Computed values

| Crystal | Space group | Case | Method | Remark | Result |
|---|---|---|---|---|---|
| PdSe₂(001) [Pbca] on top of SrN₆(001) [Fddd] | - | - | r2SCAN+rVV10 with HSE06 band edges | - | conduction band lineup (film measured from the substrate) -1.55 eV |
| Ag4AuBr5 | R3m | - | r2SCAN+rVV10 | - | EFG Vzz (Au) 12.2 ×10²¹ V/m²; EFG asymmetry parameter η at the Au site 0.00; magnitude of e²qQ/h at the Au site 162 MHz; max. NQR freq. (Au) 80.8 MHz |
| beta-La₂WO₆ | - | W-on-La antisite (WLa), site 4a at 0.07 0.08 0.92, in the growth that favours it most | r2SCAN with HSE06 band edges | further charges may be stable | ΔEf(q = +3) with the Fermi energy at the VBM -8.14 eV; ΔEf(q = +2) with the Fermi energy at the VBM -4.46 eV; ΔEf(q = +1) with the Fermi energy at the VBM -0.92 eV; ΔEf(q = 0) with the Fermi energy at the VBM 2.72 eV; ΔEf(q = -1) with the Fermi energy at the VBM 6.57 eV; ΔEf(q = -2) with the Fermi energy at the VBM 10.23 eV |
| Rb3VO(CO3)(O2)2 | Cm | at 300 K | r2SCAN | - | four-phonon percentage of the total scattering rate of heat-carrying phonons 14; coherence contribution to lattice thermal conductivity in percent 22 |
| Ca₃Cr₂O₇ | I4/mmm | - | r2SCAN + SOC | - | magnetocrystalline anisotropy energy per unit volume 0.11 MJ/m³; E_MCA 0.045 meV per magnetic atom |
| MnRh₂IrO₈ | Cmmm | Ir-193 Moessbauer spectrometry | r2SCAN | - | electric quadrupole splitting at the iridium nucleus -3.22 mm/s; EFG Vzz (Ir) -19.4 ×10²¹ V/m²; EFG asymmetry parameter η at the Ir site 0.67 |
| Hf₂RuPdBi₂ | I4̄2d | O-for-Bi substitution (OBi) | HSE06 | - | ε(0/1-) − Ev 0.00 eV; Ec − ε(0/1-) 0.55 eV; ε(1-/2-) − Ev 0.41 eV; Ec − ε(1-/2-) 0.14 eV |
| BaPtZn₃ | Imma | - | r2SCAN | - | EFG Vzz (Pt) -3.99 ×10²¹ V/m²; EFG asymmetry parameter η at the Pt site 0.20 |
| BiOCl monolayer on a ZrC(100) electrode | - | - | r2SCAN+rVV10 with HSE06 band edges | this method failed a lab check: a barrier's change between two contacts, against spectra | n-type barrier height -0.427 eV |
| scheelite-type NaTcO₄ | I4₁/a | at 300 K | r2SCAN | - | phonon frequency at which cumulative κ_lat reaches 50% of the total 64 1/cm; phonon frequency at which cumulative κ_lat reaches 90% of the total 909 1/cm |
| K3Co2F7 | C2 | at 300 K | r2SCAN+U | - | 50% thermal conductivity accumulation frequency at 100 nm grain size 77 1/cm; 90% thermal conductivity accumulation frequency at 100 nm grain size 317 1/cm |
| HgZn₂S₃ | Fdd2 | - | r2SCAN | - | EFG Vzz (Hg) 3.79 ×10²¹ V/m²; EFG asymmetry parameter η at the Hg site 0.12; magnitude of e²qQ/h at the Hg site 35.5 MHz; max. NQR freq. (Hg) 17.8 MHz |
| Ba₂PdAuSb₂ | P6̄m2 | Au-197 Moessbauer spectrometry | r2SCAN+rVV10 | - | electric quadrupole splitting at the gold nucleus 3.99 mm/s; EFG Vzz (Au) 37.6 ×10²¹ V/m²; EFG asymmetry parameter η at the Au site 0.00 |
| Sr2ZnWO6 | P21/c | Al on Zn's site, in the growth that favours it most | r2SCAN with HSE06 band edges | further charges may be stable; The perfect crystal gains by a distortion that a defect or a carrier set off in another calculation, so it is probably unstable at 0 K, and these numbers are for the undistorted form | ΔEf(q = 0) with the Fermi energy at the VBM 0.63 eV |
| Mn₃Ir | P6₃/mmc | - | r2SCAN | - | Curie–Weiss temperature -2230 K |
| Fe2RhPt4Cu | P4mm | - | r2SCAN + SOC | - | local orbital moment on Rh for spin quantisation along the c axis 0.064 μB; orbital moment of Rh for a-axis magnetisation 0.044 μB; orbital moment of Cu for a-axis magnetisation -0.013 μB |
| TaPt₉Al₂ | P4/mmm | - | r2SCAN | - | EFG Vzz (Ta) 0.43 ×10²¹ V/m²; magnitude of e²qQ/h at the Ta site 33.0 MHz; max. NQR freq. (Ta) 7.08 MHz |
| Bi₁₀Mo₃O₂₄ | C2 | C-for-O substitution (CO), site 4c at 0.18 0.14 0.84, in the growth that favours it most | r2SCAN with HSE06 band edges | further charges may be stable | ΔEf(q = +2) with the Fermi energy at the VBM 0.21 eV |
| Ba4Au2Bi5 | P2/m | - | r2SCAN+rVV10 | - | EFG Vzz (Au) 39.6 ×10²¹ V/m²; EFG asymmetry parameter η at the Au site 0.62; magnitude of e²qQ/h at the Au site 524 MHz; max. NQR freq. (Au) 278 MHz |
| FeNi₂ | Pnma | - | r2SCAN + SOC | - | magnetocrystalline anisotropy energy per unit volume 0.0083 MJ/m³; E_MCA 0.0006 meV per magnetic atom |
| Sr2IrAuAl4 | Amm2 | 193Ir Mössbauer spectrum | r2SCAN | - | electric quadrupole splitting at the iridium nucleus 3.42 mm/s; EFG Vzz (Ir) 22.2 ×10²¹ V/m²; EFG asymmetry parameter η at the Ir site 0.04 |
| VRh2Pt | P4/mmm | - | r2SCAN | - | EFG Vzz (Pt) -4.64 ×10²¹ V/m²; EFG asymmetry parameter η at the Pt site 0.00 |
| NiPt | R3̄m | - | r2SCAN | - | EFG Vzz (Pt) 2.32 ×10²¹ V/m²; EFG asymmetry parameter η at the Pt site 0.00 |
| Rb₂NaNiCl₆ | P3̄m1 | - | r2SCAN | - | magnetic Curie temperature 125 K; bandwidth of spin-wave excitations 214 meV |